Computed values

compound, system, method, remark, transition-state energy (relative to the separated reactants) [eV], activation barrier (from the adsorbed state) [eV], "shift of the transition-state energy by the inhibitor (inhibited less uninhibited surface, each at its best site) [eV]", reaction energy (from the separated reactants to the adsorbed products) [eV], reaction energy (from the separated reactants to the separated products) [eV]
a-SiO2 with a surface OH coverage of 4.1 per nm², "reaction O-H* + AlMe2(OiPr) → O-AlMe(OiPr)* + CH4 (AlMe2(OiPr) = isopropoxodimethylaluminium) at a full inhibitor layer of bis(dimethylamino)dimethylsilane (bound by SiMe2(NMe2)2 + H* → SiC4H12N* + C2H7N; 2.1 per nm²), less one molecule per cell,, simulation cell cross-section 1.45 nm²", rev-vdW-DF2//r2SCAN+rVV10, not checked against measurements; one patch of a glass that a learned potential made; the reference layer relaxed to a lower form; the slab has a lower form, -0.21, 1.20, 0.81, -1.64, -1.58